Simulation summary

* CsK$_3$ZnBi$_2$ (space group P6$_3$/mmc): HSE06 calculated lowest direct bandgap 1.08 eV, calculated band gap including spin-orbit coupling 0.61 eV, calculated minimum direct band gap with spin-orbit coupling 0.61 eV
* Y$_6$RhSe$_5$ (space group C2/m): r2SCAN Rh-site V$_{zz}$ 3.84 ×10²¹ V/m², η of the EFG at Rh 0.65
* CsLuSe$_2$ (space group P6$_3$/mmc): r2SCAN with spin–orbit coupling magnitude of the valence-band spin splitting 0.00 meV, linear spin-splitting coefficient for holes 0.00 eV Å, spin splitting of the conduction band 0.00 meV, CB spin-splitting coefficient α 0.00 eV Å
* NbRh$_4$Ga$_5$ (space group P4/mmm): r2SCAN V/N 14.1 Å³/atom
* AgSeF5 (space group Cc): r2SCAN elastic constant C$_{46}$ 0.3 GPa
* Tl5GaS4 (space group Pmmn): r2SCAN+rVV10 per-atom electron population of the occupied Tl(6s) states 1.7, occupied Tl 6s band centre relative to the VBM -4.49 eV, per-atom electron population of the occupied Tl(6p) states 1.1, per-atom electron population of the occupied Ga(4s) states 0.9, occupied Ga 4s band centre relative to the VBM -7.59 eV, per-atom electron population of the occupied Ga(4p) states 1.7
* calcium nitride fluoride (Ca$_2$NF) (space group R-3m): r2SCAN closest Ca–N contact distance 2.38 Å, closest Ca–F contact distance 2.59 Å
* HoTeI (space group Pmmn): r2SCAN+rVV10 valence-band density-of-states effective mass 1.1 mₑ, effective valence band density of states (300 K) 2.9e+19 cm⁻³, energy offset between the first and second valence bands 0.14 eV
* K2CrZr2S6 (space group C2/m): r2SCAN closest Cr–S contact distance 2.46 Å, closest Zr–S contact distance 2.58 Å, closest K–S contact distance 3.13 Å
* Ca3Cu6Ga5 (space group Immm): r2SCAN width of the photon-energy range with hyperbolic dispersion 0.00 eV, mean imaginary dielectric constant ε₂ due to interband transitions at wavelengths of 800 to 2500 nm 49
* CaIrSiN (space group P4/nmm): r2SCAN mean Bader atomic volume of calcium 13.3 Å³, mean Bader atomic volume of iridium 23.1 Å³, mean Bader atomic volume of silicon 6.4 Å³, mean Bader atomic volume of nitrogen 20.6 Å³
* La3Fe2Si7 (space group Cmmm): r2SCAN per-atom electron population of the occupied Si(3p) states 2.7, silicon 3p band centre (filled states only, Fermi level at zero) -3.03 eV